1. Si2CGe (Pmn21), +1.5% biaxial strain in the (001) plane: TPSS N(E) within ~0.2 eV of E_F 0.104 states/eV per atom, ΔE vs. the undeformed cell 4.119 meV per atom, mean in-plane stress (negative in compression) 2.963 GPa
2. monoclinic SbNb2AsO10 (Pm), +1.2% equibiaxial strain in (001): BLYP N(E) within ~0.4 eV of E_F 0.099 states/eV per atom
3. tetragonal W3MoO12 (P4): DFT (PBE) (remark: doubtful) directional harmonic mean hole mass ⟨1/m_h*⟩⁻¹ 1.758 m₀
4. hexagonal AlSn (P6_3/mmc): WC (remark: without LO-TO splitting) ω_max(Γ) 333 cm⁻¹